compound	space group	theory	result
Zr5Cu4Al	P4/mmm	r2SCAN meta-GGA	zirconium 4d density of states at the Fermi energy per eV per zirconium atom 0.90; copper 3d density of states at the Fermi energy per eV per copper atom 0.12; aluminum 3p density of states at the Fermi energy per eV per aluminum atom 0.15
NaHg2F8	C2/m	r2SCAN+rVV10	mercury 5d density of states at the Fermi energy per eV per mercury atom 0.53; fluorine 2p density of states at the Fermi energy per eV per fluorine atom 0.28
Ba4BiS2	Cmcm	r2SCAN+rVV10	barium 5d density of states at the Fermi energy per eV per barium atom 0.11; bismuth 6s density of states at the Fermi energy per eV per bismuth atom 0.002; bismuth 6p density of states at the Fermi energy per eV per bismuth atom 0.027; sulfur 3p density of states at the Fermi energy per eV per sulfur atom 0.010
TaMoSi	P-62m	r2SCAN meta-GGA	tantalum 5d density of states at the Fermi energy per eV per tantalum atom 0.23; molybdenum 4d density of states at the Fermi energy per eV per molybdenum atom 0.56; silicon 3p density of states at the Fermi energy per eV per silicon atom 0.072
La12Ga5Al	Immm	r2SCAN meta-GGA	lanthanum 5d density of states at the Fermi energy per eV per lanthanum atom 0.89; lanthanum 4f density of states at the Fermi energy per eV per lanthanum atom 0.085; gallium 4s density of states at the Fermi energy per eV per gallium atom 0.017; gallium 4p density of states at the Fermi energy per eV per gallium atom 0.44; aluminum 3p density of states at the Fermi energy per eV per aluminum atom 0.46
Sc2Pd9In	P4/mmm	r2SCAN meta-GGA	scandium 3d density of states at the Fermi energy per eV per scandium atom 0.30; palladium 4d density of states at the Fermi energy per eV per palladium atom 0.55; indium 5s density of states at the Fermi energy per eV per indium atom 0.084; indium 5p density of states at the Fermi energy per eV per indium atom 0.18
Y3Mg3RhAu2	P-62m	r2SCAN meta-GGA	yttrium 4d density of states at the Fermi energy per eV per yttrium atom 1.53; rhodium 4d density of states at the Fermi energy per eV per rhodium atom 0.48; gold 5d density of states at the Fermi energy per eV per gold atom 0.071
Y2ThSi4	Immm	r2SCAN meta-GGA	yttrium 4d density of states at the Fermi energy per eV per yttrium atom 0.47; thorium 6d density of states at the Fermi energy per eV per thorium atom 0.35; thorium 5f density of states at the Fermi energy per eV per thorium atom 0.33; silicon 3p density of states at the Fermi energy per eV per silicon atom 0.15
Ru2Ir	Cmcm	r2SCAN meta-GGA	ruthenium 4d density of states at the Fermi energy per eV per ruthenium atom 0.78; iridium 5d density of states at the Fermi energy per eV per iridium atom 0.66
Sr2Au5Sn2	C2/m	r2SCAN meta-GGA	strontium 4d density of states at the Fermi energy per eV per strontium atom 0.41; gold 5d density of states at the Fermi energy per eV per gold atom 0.073; tin 5s density of states at the Fermi energy per eV per tin atom 0.065; tin 5p density of states at the Fermi energy per eV per tin atom 0.62
MoRh6Pd	P4/mmm	r2SCAN meta-GGA	molybdenum 4d density of states at the Fermi energy per eV per molybdenum atom 0.66; rhodium 4d density of states at the Fermi energy per eV per rhodium atom 0.90; palladium 4d density of states at the Fermi energy per eV per palladium atom 0.78
Zr3Rh2IrGa3	P-62m	r2SCAN meta-GGA	zirconium 4d density of states at the Fermi energy per eV per zirconium atom 0.61; rhodium 4d density of states at the Fermi energy per eV per rhodium atom 0.34; iridium 5d density of states at the Fermi energy per eV per iridium atom 0.58; gallium 4s density of states at the Fermi energy per eV per gallium atom 0.018; gallium 4p density of states at the Fermi energy per eV per gallium atom 0.42
RbCoPu2S4	Cmcm	r2SCAN meta-GGA	cobalt 3d density of states at the Fermi energy per eV per cobalt atom 0.69; plutonium 6d density of states at the Fermi energy per eV per plutonium atom 0.11; plutonium 5f density of states at the Fermi energy per eV per plutonium atom 0.49; sulfur 3p density of states at the Fermi energy per eV per sulfur atom 0.027
Hf2Ru3Sn	P4/mmm	r2SCAN meta-GGA	hafnium 5d density of states at the Fermi energy per eV per hafnium atom 0.076; ruthenium 4d density of states at the Fermi energy per eV per ruthenium atom 0.37; tin 5s density of states at the Fermi energy per eV per tin atom 0.006; tin 5p density of states at the Fermi energy per eV per tin atom 0.059
RhPt6Au	C2/m	r2SCAN meta-GGA	rhodium 4d density of states at the Fermi energy per eV per rhodium atom 1.44; platinum 5d density of states at the Fermi energy per eV per platinum atom 1.17; gold 5d density of states at the Fermi energy per eV per gold atom 0.31
BaMgPt	Pnma	r2SCAN meta-GGA	barium 5d density of states at the Fermi energy per eV per barium atom 0.44; platinum 5d density of states at the Fermi energy per eV per platinum atom 0.084
YHfRh	Pnma	r2SCAN meta-GGA	yttrium 4d density of states at the Fermi energy per eV per yttrium atom 0.74; hafnium 5d density of states at the Fermi energy per eV per hafnium atom 0.96; rhodium 4d density of states at the Fermi energy per eV per rhodium atom 0.22
Ba3Pd4As4	Pmmm	r2SCAN meta-GGA	barium 5d density of states at the Fermi energy per eV per barium atom 0.23; palladium 4d density of states at the Fermi energy per eV per palladium atom 0.20; arsenic 4s density of states at the Fermi energy per eV per arsenic atom 0.018; arsenic 4p density of states at the Fermi energy per eV per arsenic atom 0.42
RhPd14Zn	Amm2	r2SCAN meta-GGA	rhodium 4d density of states at the Fermi energy per eV per rhodium atom 1.39; palladium 4d density of states at the Fermi energy per eV per palladium atom 1.04; zinc 3d density of states at the Fermi energy per eV per zinc atom 0.008
La8CoRh2Pd	P2/m	r2SCAN meta-GGA	lanthanum 5d density of states at the Fermi energy per eV per lanthanum atom 0.96; lanthanum 4f density of states at the Fermi energy per eV per lanthanum atom 0.087; cobalt 3d density of states at the Fermi energy per eV per cobalt atom 0.35; rhodium 4d density of states at the Fermi energy per eV per rhodium atom 0.14; palladium 4d density of states at the Fermi energy per eV per palladium atom 0.088
NiRh6Ga	C2/m	r2SCAN meta-GGA	nickel 3d density of states at the Fermi energy per eV per nickel atom 1.23; rhodium 4d density of states at the Fermi energy per eV per rhodium atom 0.92; gallium 4s density of states at the Fermi energy per eV per gallium atom 0.027; gallium 4p density of states at the Fermi energy per eV per gallium atom 0.13
TiNiAl	P-62m	r2SCAN meta-GGA	titanium 3d density of states at the Fermi energy per eV per titanium atom 0.92; nickel 3d density of states at the Fermi energy per eV per nickel atom 0.42; aluminum 3p density of states at the Fermi energy per eV per aluminum atom 0.12
NdIrSi3	I4mm	r2SCAN meta-GGA	neodymium 5d density of states at the Fermi energy per eV per neodymium atom 0.25; iridium 5d density of states at the Fermi energy per eV per iridium atom 0.26; silicon 3p density of states at the Fermi energy per eV per silicon atom 0.20
Zr2Ir3In2	R-3m	r2SCAN meta-GGA	zirconium 4d density of states at the Fermi energy per eV per zirconium atom 0.24; iridium 5d density of states at the Fermi energy per eV per iridium atom 0.21; indium 5s density of states at the Fermi energy per eV per indium atom 0.037; indium 5p density of states at the Fermi energy per eV per indium atom 0.17